Computed values

When the reaction CH3OH* → CH3O* + H* on Mo(110) precovered with 6.2 Br per nm² (1.12 nm² cell) is calculated with harmonic transition-state theory on optB88-vdW//rev-vdW-DF2 (remark: the same calculation in rev-vdW-DF2 missed its lab check on clean surfaces' barriers; any barrier to entering the layer is left out), the log10 of the reactive sticking probability at 300 °C, assuming no blocking by the layer is 0.0.
We ran harmonic transition-state theory on optB88-vdW//rev-vdW-DF2 on the reaction Ru(acac)3* → Ru(CH3C(O)CHC(CH2)O)(acac)2* + H* on Ru(0001) precovered with 7.5 H per nm² (1.59 nm² cell, acac: acetylacetonate) (remark: the same calculation in rev-vdW-DF2 missed its lab check on clean surfaces' barriers; any barrier to entering the layer is left out; may be too fast, as any rise to the separated fragments isn't counted) and found that its log10 of the reactive sticking probability at 300 °C, assuming no blocking by the layer is 0.0.
When CH$_3$CHCH$_2$* dissociation to CH$_2$CHCH$_2$* + H* on CH$_3$C/Rh(111) with 4.0 CH$_3$C species/nm² (slab cell with a surface area of 1.01 nm²) is calculated with harmonic transition-state theory on optB88-vdW//rev-vdW-DF2 (remark: the same calculation in rev-vdW-DF2 missed its lab check on clean surfaces' barriers; any barrier to entering the layer is left out), the log10 of the reactive sticking probability at 300 °C, assuming no blocking by the layer is 0.0.
We ran harmonic transition-state theory on r²SCAN+rVV10//rev-vdW-DF2 on the dissociation step O$_2$(a) → 2 O(a) on Ir(111) bearing an adlayer of 1.2 EtCp per square nanometre (slab cell with a surface area of 1.61 nm²) (remark: the same calculation in rev-vdW-DF2 missed its lab check on clean surfaces' barriers; any barrier to entering the layer is left out) and found that its log10 of the reactive sticking probability at 300 °C, assuming no blocking by the layer is 0.0.
When loss of one I atom from adsorbed MoO$_2$I$_2$ to the surface, forming MoO$_2$I* and I*, on Si-terminated MoSi$_2$(112) in the tetragonal phase is calculated with harmonic transition-state theory on rev-vdW-DF2 (remark: this method missed its lab check on barriers; the barrier may be too low, as DFT didn't follow the whole path), the log10 of the reaction probability per gas-surface collision at 300 °C is 0.0.
We ran harmonic transition-state theory on optB88-vdW//rev-vdW-DF2 on the reaction Ni(CO)4* → Ni(CO)3* + CO* on Al/Ni-terminated NiAl(110) precovered with 2.1 C2H5 per nm² (slab cell with a surface area of 0.94 nm²) (remark: the same calculation in rev-vdW-DF2 missed its lab check on clean surfaces' barriers; no saddle was found on the path; may be too fast, as any rise to the separated fragments isn't counted) and found that its log10 of the reactive sticking probability at 300 °C, assuming no blocking by the layer is 0.0.